Calculated properties

Mg<sub>2</sub>TiIr<sub>5</sub>B<sub>2</sub> (P4/mbm, #127), holes in the valence band; r²SCAN with spin–orbit coupling (remark: The undoped crystal's own electrons and holes change the coefficient by 10 μV/K or more up to 10²¹ per cm³ at 300 K, up to 10²¹ at 600 K and up to 10²¹ at 900 K, and the second set's often at heavier doping and lower temperature too. Those values hang on the overlap, and on giving electrons and holes the same relaxation time. r2SCAN can close a real gap); thermoelectric power at 300 K and a carrier density of 1e+18 cm⁻³ 7 μV/K; thermoelectric power at 300 K and a carrier density of 1e+19 cm⁻³ 7 μV/K; thermoelectric power at 300 K and a carrier density of 1e+20 cm⁻³ 7 μV/K; thermoelectric power at 300 K and a carrier density of 1e+21 cm⁻³ 6 μV/K
dichromium nitride (Cr<sub>2</sub>N) (P2<sub>1</sub>/c, #14); r²SCAN with spin–orbit coupling; magnetic anisotropy constant K 0.22 MJ/m³; magnetic anisotropy energy (MAE) 0.021 meV per magnetic atom
CoAlF5 (Immm, no. 71); r²SCAN+U; E(next same-spin CB) − E(lowest CB) 0.87 eV; hole DOS effective mass 39 m_e; effective density of states in the valence band at 300 K 6.2e+21 per cm³; E(VB) − E(VB−1) in the spin channel of the valence-band maximum 0.44 eV
CrCo<sub>2</sub>InC (P4/mmm, #123); r²SCAN with spin–orbit coupling; orbital moment per In atom (M ∥ a) -0.002 μB
Mg2CdZn2Se5 (Imm2); r²SCAN+rVV10; root mean square displacement (RMSD) of Mg along the crystallographic a axis at 298 K 0.122 Å; √⟨u_b²⟩ of Mg at 298 K 0.123 Å; rms thermal displacement of Mg atoms parallel to c at 298 K 0.124 Å; root mean square displacement (RMSD) of Cd along the crystallographic a axis at 298 K 0.136 Å; √⟨u_b²⟩ of Cd at 298 K 0.135 Å; rms thermal displacement of Cd atoms parallel to c at 298 K 0.132 Å
LaScAu (P4/nmm, #129), 197Au Mössbauer resonance; r²SCAN; Au quadrupole splitting 1.26 mm/s; zz component of the Au electric-field-gradient tensor in its principal axis system 11.9 ×10²¹ V/m²; (V<sub>xx</sub> − V<sub>yy</sub>)/V<sub>zz</sub> at the Au site 0.00
gamma-germanium nitride (Fd-3m, #227), neodymium substitutional on germanium, site 8a at 0.12 0.12 0.12; r²SCAN with HSE06 band edges (remark: 4f levels left out); transition level (-1/+3) above E<sub>v</sub> 0.71 eV; transition level (-1/+3) below E<sub>c</sub> 2.73 eV
AgIn(SO<sub>4</sub>)<sub>2</sub> (C2/m, #12), oxygen-site vacancy, site 4i at 0.27 0 0.11, in the growth that favours it most; r²SCAN with HSE06 band edges (remark: further charges may be stable); charge-state +2 formation energy (E<sub>F</sub> at the VB maximum) -0.04 eV; charge-state 0 formation energy (E<sub>F</sub> at the VB maximum) 1.03 eV
R-3m NaInSe2(01-12) on R3m Sb2TeSe2(0001); r²SCAN+rVV10 with HSE06 band edges (remark: this method missed its lab check); band offset CBM(NaInSe<sub>2</sub>) − CBM(Sb<sub>2</sub>TeSe<sub>2</sub>) 0.20 eV
Cu(O<sub>2</sub>)F<sub>3</sub> (P2/m, #10); r²SCAN+rVV10 shifted to the HSE06 gap; optical absorption coefficient for vertical transitions at a wavelength of 589 nm 0.00 per μm
HfTiIr (Imma, #74); r²SCAN; zz component of the Ir electric-field-gradient tensor in its principal axis system -19.5 ×10²¹ V/m²; (V<sub>xx</sub> − V<sub>yy</sub>)/V<sub>zz</sub> at the Ir site 0.22; magnitude of the Ir quadrupole coupling constant 385 MHz; highest pure quadrupole resonance frequency of iridium 194 MHz
NaHg<sub>2</sub>InS<sub>4</sub> (I-42m, #121); r²SCAN+rVV10; magnitude of the Hg quadrupole coupling constant 66.6 MHz; highest pure quadrupole resonance frequency of mercury 33.3 MHz
lithium hafnate (Li<sub>2</sub>HfO<sub>3</sub>) (C2/c, #15), niobium substitutional on hafnium, in the growth that favours it most; r²SCAN with HSE06 band edges; formation energy for E<sub>F</sub> in the middle of the band gap -0.44 eV
YInF6 (Fm-3m), interstitial F, in the growth that favours it most; r²SCAN with HSE06 band edges; charge-state +1 formation energy (E<sub>F</sub> at the VB maximum) 0.50 eV
Cr<sub>2</sub>RhIr (Pmmm, #47); r²SCAN; antiferromagnetic-to-paramagnetic transition temperature 810 K; T<sub>MF</sub> 1290 K
F-43m BAs(110) on R-3m CuRhO2(10-14); r²SCAN+rVV10; interfacial work of separation 1.92 J/m2; interface dipole potential step ΔV -0.83 eV
EuYbHg2Bi4 (I4mm); r²SCAN+rVV10; zz component of the Hg electric-field-gradient tensor in its principal axis system -7.55 ×10²¹ V/m²; (V<sub>xx</sub> − V<sub>yy</sub>)/V<sub>zz</sub> at the Hg site 0.07
TlAlGeS<sub>3</sub> (P2<sub>1</sub>/m, #11), manganese substitutional on germanium; DD-RSH-CAM; transition level (-2/0) above E<sub>v</sub> 1.02 eV; transition level (-2/0) below E<sub>c</sub> 0.19 eV
ZrTa(PO<sub>4</sub>)<sub>3</sub> (R3c, #161), at 300 K; r²SCAN; lattice thermal conductivity 1.6 W/(m·K); isotopically pure lattice thermal conductivity 1.6 W/(m·K); lattice thermal conductivity including grain-boundary scattering (100 nm grains) 1.5 W/(m·K); lattice contribution to the thermal diffusivity 0.86 mm²/s; anharmonic phonon linewidth as a percentage of phonon frequency (weighted by heat capacity) 3.4
NiPt<sub>6</sub>Sb (Fmmm, #69); r²SCAN with spin–orbit coupling; orbital moment per Ni atom (M ∥ a) 0.024 μB; m<sub>orb</sub>(Ni) for M ∥ b 0.018 μB
Ba5Sb2OSe (P4/mmm); HSE06 with spin–orbit coupling; intrinsic Seebeck coefficient at 600 K with DOS scattering -193 μV/K; intrinsic Seebeck coefficient at 900 K with DOS scattering -128 μV/K
SrAs<sub>2</sub>S<sub>4</sub> (P1, #1); r²SCAN+rVV10; rms atomic displacement of strontium per Cartesian direction at 298 K 0.131 Å; rms atomic displacement of arsenic per Cartesian direction at 298 K 0.130 Å; rms atomic displacement of sulfur per Cartesian direction at 298 K 0.139 Å
Lu2ZnO4 (C2/m), holes; HSE06 with spin–orbit coupling; thermoelectric power at 300 K and a carrier density of 1e+18 cm⁻³ 573 μV/K; thermoelectric power at 300 K and a carrier density of 1e+19 cm⁻³ 376 μV/K; thermoelectric power at 300 K and a carrier density of 1e+20 cm⁻³ 193 μV/K; thermoelectric power at 300 K and a carrier density of 1e+21 cm⁻³ 72 μV/K
ErHg<sub>2</sub> (P6/mmm, #191); r²SCAN; zz component of the Hg electric-field-gradient tensor in its principal axis system 32.4 ×10²¹ V/m²; (V<sub>xx</sub> − V<sub>yy</sub>)/V<sub>zz</sub> at the Hg site 0.00; magnitude of the Hg quadrupole coupling constant 304 MHz; highest pure quadrupole resonance frequency of mercury 152 MHz
Ni<sub>5</sub>SbP (P4/mmm, #123); r²SCAN; chroma (C*<sub>ab</sub>) 6
La2Ni3IrSi4 (P4mm); r²SCAN; zz component of the Ir electric-field-gradient tensor in its principal axis system -4.85 ×10²¹ V/m²; (V<sub>xx</sub> − V<sub>yy</sub>)/V<sub>zz</sub> at the Ir site 0.00; magnitude of the Ir quadrupole coupling constant 95.7 MHz; highest pure quadrupole resonance frequency of iridium 47.9 MHz
PdPtAg<sub>14</sub> (Amm2, #38); r²SCAN; zz component of the Pt electric-field-gradient tensor in its principal axis system -5.33 ×10²¹ V/m²; (V<sub>xx</sub> − V<sub>yy</sub>)/V<sub>zz</sub> at the Pt site 0.16
TlHg<sub>2</sub>TcF<sub>6</sub> (P2<sub>1</sub>/m, #11); r²SCAN+rVV10; (V<sub>xx</sub> − V<sub>yy</sub>)/V<sub>zz</sub> at the Tc site 0.12
orthorhombic yttrium tungstate (Pbcn, #60), niobium substitutional on tungsten, site 8d at 0.14 0.11 0.38, in the growth that favours it most; r²SCAN with HSE06 band edges; formation energy for E<sub>F</sub> in the middle of the band gap 1.77 eV
Li2CaMnCl6 (R3, no. 146); r²SCAN with spin–orbit coupling; magnetic anisotropy constant K -0.0022 MJ/m³; magnetic anisotropy energy (MAE) -0.0031 meV per magnetic atom
V<sub>5</sub>As<sub>4</sub> (I4/m, #87); r²SCAN; T<sub>MF</sub> 80 K; Weiss temperature -5.8 K; energy width of the spin-wave spectrum 185 meV
TlOsO<sub>4</sub> (I4<sub>1</sub>/a, #88); r²SCAN; zz component of the Os electric-field-gradient tensor in its principal axis system -12.6 ×10²¹ V/m²; (V<sub>xx</sub> − V<sub>yy</sub>)/V<sub>zz</sub> at the Os site 0.00; magnitude of the Os quadrupole coupling constant 262 MHz; highest pure quadrupole resonance frequency of osmium 131 MHz